Q: What does r2SCAN with a full core hole give for an O atom (neighbours In at 2.10 Å (which has 5 O), In at 2.10 Å (5 O), In at 2.19 Å (5 O), In at 2.60 Å (6 O)) in amorphous In-Ga-Zn oxide (In:Ga:Zn = 5:1:6) (defect-free, quenched sample 1, 1 eV broadening, energy scale calibrated to ZnO's measured peak) (remark: such values missed their lab check; a learned potential made the glass)?
A: The O K-edge onset energy (σ = 0.25 Mb) is 531.32 eV, the intensity-weighted mean energy of the O K-edge absorption (528–548 eV) is 538.41 eV, the oxygen K-edge absorption peak energy (1st of 4 peaks) is 532.8 eV, the energy of the 2nd of 4 peaks in the O K-edge XANES is 538.0 eV, the position of the 3rd of 4 oxygen K-edge X-ray absorption peaks is 539.3 eV and the photon energy of the 4th of 4 absorption maxima at the oxygen K edge is 542.9 eV.

Q: What does LAK with a full core hole on r2SCAN geometries give for an O atom (neighbours Ga at 1.79 Å (which has 4 O), Zn at 1.93 Å (4 O), Zn at 1.94 Å (4 O); 3.59 Å from the defect) at an O vacancy (charge +2; the missing O was bonded to 1 In, 1 Ga and 2 Zn; nearest metals Ga at 2.0 Å, Zn at 2.1 Å, Zn at 2.6 Å, In at 2.7 Å and Zn at 3.2 Å) in amorphous In-Ga-Zn-O (In:Ga:Zn = 1:1:4) (1 eV broadening, energies calibrated against the measured ZnO peak) (remark: such values missed their lab check; a learned potential made the glass; includes a lasting rearrangement of the glass)?
A: The O K-edge onset energy (σ = 0.25 Mb) is 532.01 eV, the intensity-weighted mean energy of the O K-edge absorption (528–548 eV) is 538.65 eV, the oxygen K-edge absorption peak energy (1st of 2 peaks) is 533.6 eV and the energy of the 2nd of 2 peaks in the O K-edge XANES is 537.5 eV.

Q: What does LAK with a full core hole on r2SCAN geometries give for an O atom (neighbours In at 2.10 Å (which has 6 O), In at 2.11 Å (6 O), In at 2.17 Å (6 O), Zn at 2.34 Å (5 O)) in amorphous In-Ga-Zn-O (In:Ga:Zn = 4:2:3) (no defects, quench #2, broadening = 1 eV, energy calibrated to expt. ZnO peak) (remark: such values missed their lab check; a learned potential made the glass)?
A: The O K-edge onset energy (σ = 0.25 Mb) is 531.34 eV, the intensity-weighted mean energy of the O K-edge absorption (528–548 eV) is 538.30 eV, the oxygen K-edge absorption peak energy (1st of 2 peaks) is 533.2 eV and the energy of the 2nd of 2 peaks in the O K-edge XANES is 539.0 eV.

Task: estimate the r2SCAN with half a core hole result for an O atom (neighbours Zn at 1.96 Å (which has 4 O), Zn at 2.05 Å (4 O), In at 2.11 Å (5 O), In at 2.31 Å (6 O)) in amorphous In-Ga-Zn-O (In:Ga:Zn = 3:1:2) (no defects, quench #1, broadening = 1 eV, energy calibrated to expt. ZnO peak) (remark: such values missed their lab check; a learned potential made the glass).
Answer: O K-edge onset energy (σ = 0.25 Mb) 531.40 eV, intensity-weighted mean energy of the O K-edge absorption (528–548 eV) 538.72 eV, oxygen K-edge absorption peak energy (1st of 3 peaks) 535.2 eV, energy of the 2nd of 3 peaks in the O K-edge XANES 540.3 eV and position of the 3rd of 3 oxygen K-edge X-ray absorption peaks 546.8 eV

Task: estimate the r2SCAN with half a core hole result for an O atom (neighbours Ga at 1.84 Å (which has 4 O), Zn at 2.11 Å (4 O), Zn at 2.17 Å (4 O), In at 2.19 Å (5 O)) in amorphous In-Ga-Zn-O (In:Ga:Zn = 1:3:6) (no defects, quench #1, broadening = 1 eV, energy calibrated to expt. ZnO peak) (remark: such values missed their lab check; a learned potential made the glass).
Answer: O K-edge onset energy (σ = 0.25 Mb) 532.02 eV, intensity-weighted mean energy of the O K-edge absorption (528–548 eV) 538.75 eV, oxygen K-edge absorption peak energy (1st of 2 peaks) 534.4 eV and energy of the 2nd of 2 peaks in the O K-edge XANES 538.2 eV

Task: estimate the r2SCAN with a full core hole result for an O atom (neighbours Ga at 1.87 Å (which has 5 O), Zn at 1.94 Å (4 O), In at 2.19 Å (6 O)) in amorphous In-Ga-Zn-O (In:Ga:Zn = 2:2:1) (no defects, quench #4, broadening = 1 eV, energy calibrated to expt. ZnO peak) (remark: such values missed their lab check; a learned potential made the glass).
Answer: O K-edge onset energy (σ = 0.25 Mb) 531.54 eV, intensity-weighted mean energy of the O K-edge absorption (528–548 eV) 538.34 eV, oxygen K-edge absorption peak energy (1st of 2 peaks) 534.6 eV and energy of the 2nd of 2 peaks in the O K-edge XANES 538.9 eV

Task: estimate the LAK with a full core hole on r2SCAN geometries result for an O atom (neighbours Ga at 1.83 Å (which has 4 O), Ga at 1.85 Å (4 O), Zn at 1.99 Å (4 O); 3.11 Å from the defect) at an O vacancy (charge +2; the missing O was bonded to 3 Ga; nearest metals Ga at 2.5 Å, Ga at 2.6 Å, Ga at 2.8 Å, Zn at 3.5 Å and Ga at 3.6 Å) in amorphous In-Ga-Zn-O (In:Ga:Zn = 1:2:1) (1 eV broadening, energies calibrated against the measured ZnO peak) (remark: such values missed their lab check; a learned potential made the glass; includes a lasting rearrangement of the glass).
Answer: O K-edge onset energy (σ = 0.25 Mb) 532.29 eV, intensity-weighted mean energy of the O K-edge absorption (528–548 eV) 538.54 eV, oxygen K-edge absorption peak energy (1st of 4 peaks) 533.6 eV, energy of the 2nd of 4 peaks in the O K-edge XANES 537.2 eV, position of the 3rd of 4 oxygen K-edge X-ray absorption peaks 540.8 eV and photon energy of the 4th of 4 absorption maxima at the oxygen K edge 543.5 eV

Q: What does LAK with a full core hole on r2SCAN geometries give for an O atom (neighbours Zn at 1.95 Å (which has 4 O), Zn at 2.00 Å (4 O), Zn at 2.05 Å (4 O), In at 2.06 Å (6 O)) in amorphous InGaZnO4 of low density (4.75 g/cm³) (defect-free, quenched sample 3, 1 eV broadening, energy scale calibrated to ZnO's measured peak) (remark: such values missed their lab check; a learned potential made the glass)?
A: The O K-edge onset energy (σ = 0.25 Mb) is 531.78 eV, the intensity-weighted mean energy of the O K-edge absorption (528–548 eV) is 538.76 eV, the oxygen K-edge absorption peak energy (1st of 5 peaks) is 533.8 eV, the energy of the 2nd of 5 peaks in the O K-edge XANES is 537.3 eV, the position of the 3rd of 5 oxygen K-edge X-ray absorption peaks is 540.1 eV and the photon energy of the 4th of 5 absorption maxima at the oxygen K edge is 543.1 eV.

Task: estimate the LAK with a full core hole on r2SCAN geometries result for an O atom (neighbours Ga at 1.76 Å (which has 4 O), Ga at 1.80 Å (4 O)) in amorphous Ga₂O₃ (no defects, quench #3, broadening = 1 eV, energy calibrated to expt. ZnO peak) (remark: such values missed their lab check; a learned potential made the glass).
Answer: O K-edge onset energy (σ = 0.25 Mb) 532.12 eV, intensity-weighted mean energy of the O K-edge absorption (528–548 eV) 538.78 eV, oxygen K-edge absorption peak energy (1st of 4 peaks) 534.5 eV, energy of the 2nd of 4 peaks in the O K-edge XANES 539.5 eV, position of the 3rd of 4 oxygen K-edge X-ray absorption peaks 544.2 eV and photon energy of the 4th of 4 absorption maxima at the oxygen K edge 547.3 eV

Q: What does r2SCAN with a full core hole give for an O atom (neighbours In at 2.10 Å (which has 6 O), In at 2.12 Å (5 O), In at 2.14 Å (6 O)) in amorphous In-Ga-Zn-O (In:Ga:Zn = 3:1:1) (no defects, quench #3, broadening = 1 eV, energy calibrated to expt. ZnO peak) (remark: such values missed their lab check; a learned potential made the glass)?
A: The O K-edge onset energy (σ = 0.25 Mb) is 531.23 eV, the intensity-weighted mean energy of the O K-edge absorption (528–548 eV) is 538.21 eV, the oxygen K-edge absorption peak energy (1st of 3 peaks) is 533.2 eV, the energy of the 2nd of 3 peaks in the O K-edge XANES is 535.6 eV and the position of the 3rd of 3 oxygen K-edge X-ray absorption peaks is 538.8 eV.

Q: What does LAK with a full core hole on r2SCAN geometries give for an O atom (neighbours Zn at 2.00 Å (which has 4 O), Zn at 2.02 Å (4 O), Zn at 2.13 Å (4 O), In at 2.16 Å (5 O)) in amorphous In-Zn-O with In:Zn = 1:3 (no defects, quench #1, broadening = 1 eV, energy calibrated to expt. ZnO peak) (remark: such values missed their lab check; a learned potential made the glass)?
A: The O K-edge onset energy (σ = 0.25 Mb) is 531.91 eV, the intensity-weighted mean energy of the O K-edge absorption (528–548 eV) is 538.26 eV, the oxygen K-edge absorption peak energy (1st of 3 peaks) is 533.8 eV, the energy of the 2nd of 3 peaks in the O K-edge XANES is 535.6 eV and the position of the 3rd of 3 oxygen K-edge X-ray absorption peaks is 537.7 eV.

Task: estimate the LAK with a full core hole on r2SCAN geometries result for an O atom (neighbours Zn at 1.99 Å (which has 4 O), Zn at 1.99 Å (4 O), Ga at 2.05 Å (5 O), In at 2.10 Å (5 O)) in amorphous In-Ga-Zn oxide (In:Ga:Zn = 5:1:3) (defect-free, quenched sample 3, 1 eV broadening, energy scale calibrated to ZnO's measured peak) (remark: such values missed their lab check; a learned potential made the glass).
Answer: O K-edge onset energy (σ = 0.25 Mb) 531.85 eV, intensity-weighted mean energy of the O K-edge absorption (528–548 eV) 538.75 eV, oxygen K-edge absorption peak energy (1st of 3 peaks) 534.1 eV, energy of the 2nd of 3 peaks in the O K-edge XANES 538.1 eV and position of the 3rd of 3 oxygen K-edge X-ray absorption peaks 543.8 eV

Task: estimate the r2SCAN with a full core hole result for an O atom (neighbours Ga at 1.88 Å (which has 5 O), Ga at 1.94 Å (5 O), Zn at 2.13 Å (6 O), In at 2.49 Å (6 O)) in amorphous In-Ga-Zn oxide (In:Ga:Zn = 4:1:1) (defect-free, quenched sample 2, 1 eV broadening, energy scale calibrated to ZnO's measured peak) (remark: such values missed their lab check; a learned potential made the glass).
Answer: O K-edge onset energy (σ = 0.25 Mb) 532.45 eV, intensity-weighted mean energy of the O K-edge absorption (528–548 eV) 538.61 eV, oxygen K-edge absorption peak energy (1st of 3 peaks) 534.8 eV, energy of the 2nd of 3 peaks in the O K-edge XANES 538.9 eV and position of the 3rd of 3 oxygen K-edge X-ray absorption peaks 544.6 eV

Task: estimate the r2SCAN with a full core hole result for an O atom (neighbours Ga at 1.84 Å (which has 4 O), In at 2.10 Å (6 O), In at 2.17 Å (6 O); 2.51 Å from the defect) at an O vacancy (charge 0; the missing O was bonded to 1 In and 2 Ga; nearest metals Ga at 1.5 Å, In at 1.9 Å, Ga at 2.4 Å, Ga at 2.7 Å and Ga at 3.5 Å) in amorphous In-Ga-O with In:Ga = 3:1 (1 eV broadening, energies calibrated against the measured ZnO peak) (remark: such values missed their lab check; a learned potential made the glass).
Answer: O K-edge onset energy (σ = 0.25 Mb) 531.19 eV, intensity-weighted mean energy of the O K-edge absorption (528–548 eV) 538.95 eV, oxygen K-edge absorption peak energy (1st of 4 peaks) 532.4 eV, energy of the 2nd of 4 peaks in the O K-edge XANES 536.4 eV, position of the 3rd of 4 oxygen K-edge X-ray absorption peaks 538.5 eV and photon energy of the 4th of 4 absorption maxima at the oxygen K edge 547.0 eV

Task: estimate the LAK with a full core hole on r2SCAN geometries result for an O atom (neighbours In at 2.15 Å (which has 6 O), In at 2.15 Å (5 O), In at 2.22 Å (6 O), In at 2.60 Å (5 O)) in amorphous In2O3 (defect-free, quenched sample 1, 1 eV broadening, energy scale calibrated to ZnO's measured peak) (remark: such values missed their lab check; a learned potential made the glass).
Answer: O K-edge onset energy (σ = 0.25 Mb) 531.21 eV, intensity-weighted mean energy of the O K-edge absorption (528–548 eV) 537.78 eV, oxygen K-edge absorption peak energy (1st of 3 peaks) 532.8 eV, energy of the 2nd of 3 peaks in the O K-edge XANES 536.9 eV and position of the 3rd of 3 oxygen K-edge X-ray absorption peaks 539.5 eV

Task: estimate the r2SCAN with a full core hole result for an O atom (neighbours Zn at 1.98 Å (which has 4 O), In at 2.04 Å (4 O), In at 2.16 Å (5 O), Zn at 2.17 Å (5 O)) in amorphous In-Ga-Zn-O (In:Ga:Zn = 2:1:2) (sample from quench run 1, no defects, structurally rearranged to lower energy, line broadening of 1 eV, absolute energy scale set by the measured peak of ZnO) (remark: such values missed their lab check; a learned potential made the glass).
Answer: O K-edge onset energy (σ = 0.25 Mb) 531.55 eV, intensity-weighted mean energy of the O K-edge absorption (528–548 eV) 538.49 eV, oxygen K-edge absorption peak energy (1st of 3 peaks) 533.2 eV, energy of the 2nd of 3 peaks in the O K-edge XANES 535.6 eV and position of the 3rd of 3 oxygen K-edge X-ray absorption peaks 539.2 eV

Q: What does r2SCAN with a full core hole give for an O atom (neighbours Zn at 1.94 Å (which has 4 O), In at 2.13 Å (6 O), In at 2.14 Å (6 O), Zn at 2.18 Å (5 O)) in amorphous In-Zn oxide (In:Zn = 1:1) (defect-free, quenched sample 2, 1 eV broadening, energy scale calibrated to ZnO's measured peak) (remark: such values missed their lab check; a learned potential made the glass)?
A: The O K-edge onset energy (σ = 0.25 Mb) is 531.41 eV, the intensity-weighted mean energy of the O K-edge absorption (528–548 eV) is 538.23 eV, the oxygen K-edge absorption peak energy (1st of 2 peaks) is 533.0 eV and the energy of the 2nd of 2 peaks in the O K-edge XANES is 538.2 eV.

Q: What does r2SCAN with half a core hole give for an O atom (neighbours In at 2.19 Å (which has 4 O), In at 2.20 Å (5 O), In at 2.21 Å (6 O), In at 2.24 Å (5 O); 2.76 Å from the defect) at an O vacancy (charge 0; the missing O was bonded to 2 In and 1 Ga; nearest metals Ga at 1.7 Å, In at 1.9 Å, In at 2.0 Å, Ga at 3.7 Å and In at 3.7 Å) in amorphous In-Ga oxide (In:Ga = 1:1) (1 eV broadening, energy scale calibrated to ZnO's measured peak) (remark: such values missed their lab check; a learned potential made the glass; the structure isn't a minimum in HSE06)?
A: The O K-edge onset energy (σ = 0.25 Mb) is 530.78 eV, the intensity-weighted mean energy of the O K-edge absorption (528–548 eV) is 538.17 eV, the oxygen K-edge absorption peak energy (1st of 3 peaks) is 532.3 eV, the energy of the 2nd of 3 peaks in the O K-edge XANES is 535.5 eV and the position of the 3rd of 3 oxygen K-edge X-ray absorption peaks is 539.5 eV.